Compound  Symmetry  Case  Theory  Remark  Activation energy of diffusion at a fixed vacancy concentration [eV]
molybdenum hemicarbide  Pbcn, No. 60  vacancy-assisted sodium migration, on Mo's site, paired with a vacancy of Mo, axes a < c < b  DFT (r2SCAN)  this method missed its lab check  2.64
titanium(III) nitride  Fm-3m, No. 225  vacancy-assisted bismuth migration, on Ti's site, paired with a vacancy of Ti  PBEsol on r²SCAN geometries  the same calculation in r2SCAN missed its lab check  3.23
vanadium aluminium carbide  P6_3/mmc, No. 194  vacancy-assisted beryllium migration, on Al's site, paired with a vacancy of Al  RPBE on r²SCAN geometries  the same calculation in r2SCAN missed its lab check  0.85
OsAl  Pm-3m, No. 221  vacancy-assisted sodium migration, on Os's site, paired with a vacancy of Os  PBEsol on r²SCAN geometries  the same calculation in r2SCAN missed its lab check; an upper bound  2.67
rhodium aluminide  Pm-3m, No. 221  vacancy-assisted zirconium migration, on Al's site, paired with a vacancy of Al  DFT (r2SCAN)  this method missed its lab check  2.26
ruthenium monosilicide  Pm-3m, No. 221  vacancy-assisted tantalum migration, on Ru's site, paired with a vacancy of Ru  optB86b-vdW on r²SCAN geometries  the same calculation in r2SCAN missed its lab check; an upper bound  3.22
nickel disilicide  Fm-3m, No. 225  vacancy-assisted scandium migration, starting from Sc on Ni's site and a vacancy of Ni, whose lowest pair has Sc moved to Si's site  DFT (r2SCAN)  this method missed its lab check; an upper bound  1.79
MoP  P-6m2  Be migration by the vacancy mechanism, on Mo's site, paired with a vacancy of Mo  PBEsol on r²SCAN geometries  the same calculation in r2SCAN missed its lab check; a structure wasn't relaxed in its final electronic state; an upper bound  3.74
RuTi  Pm-3m, No. 221  vacancy-assisted cadmium migration, on Ru's site, paired with a vacancy of Ru  RPBE on r²SCAN geometries  the same calculation in r2SCAN missed its lab check; an upper bound  3.68
IrAl  Pm-3m, No. 221  vacancy-assisted cobalt migration, on Ir's site, paired with a vacancy of Ir  PBEsol on r²SCAN geometries  the same calculation in r2SCAN missed its lab check; may not be converged with the cell's size; an upper bound  4.70
trinickel silicide  Pm-3m, No. 221  vacancy-assisted platinum migration, on Ni's site, paired with a vacancy of Ni  RPBE on r²SCAN geometries  the same calculation in r2SCAN missed its lab check; an upper bound  0.89
tungsten monocarbide  P-6m2, No. 187  vacancy-assisted iron migration, on C's site, paired with a vacancy of C  optB86b-vdW on r²SCAN geometries  the same calculation in r2SCAN missed its lab check; an upper bound; a lower path may be missing  1.68
copper dialuminide  I4/mcm, No. 140  vacancy-assisted platinum migration, starting from Pt on Al's site and a vacancy of Al, whose lowest pair has Pt moved to Cu's site  DFT (r2SCAN)  this method missed its lab check  0.70
dipalladium silicide  P-62m, No. 189  vacancy-assisted platinum migration, on Pd's site, paired with a vacancy of Pd  DFT (r2SCAN)  this method missed its lab check  0.97
titanium monosilicide  Pnma, No. 62  vacancy-assisted platinum migration, on Ti's site, paired with a vacancy of Ti, axes b < c < a  optB86b-vdW on r²SCAN geometries  the same calculation in r2SCAN missed its lab check  2.68
iridium monosilicide  Pnma, No. 62  vacancy-assisted silver migration, on Si's site, paired with a vacancy of Si, axes b < a < c  RPBE on r²SCAN geometries  the same calculation in r2SCAN missed its lab check  0.52